DFT results

1. Ti diffusion in bulk Ir: DFT-PBEsol (remark: the same calculation in r2SCAN missed its lab check) ΔE_sub of Ti relative to the most stable Ti state there 0.00 eV, relative stability of the Ti_Ir–V_Ir pair (energy above the most stable Ti state there) 1.83 eV